Calculated properties

Calculations on α-Al2O3(0001) following HCl adsorption on the bare surface to θ = 10.2 nm⁻² (1.37 nm² slab cell) with r²SCAN+rVV10 (remark: a rebuilt layer, which a real surface needn't reach; from a provisional projection) yield a mean H-O ICOHP (added H bonded to 1 O) of -9.16 eV and a mean H-O bond order ICOBI (added H bonded to 1 O) of 0.75.
With r²SCAN+rVV10, we obtain for fluorine-terminated wurtzite ZnO(0001) with 5.6 F/nm² in bridging sites, after HF adsorption at 7.4 molecules/nm² (1.08 nm² slab cell) (remark: a rebuilt layer, which a real surface needn't reach; from a provisional projection; the polar slab has an unscreened field) a mean H-O ICOHP (added H bonded to 1 O) of -8.91 eV and a mean H-O bond order ICOBI (added H bonded to 1 O) of 0.70.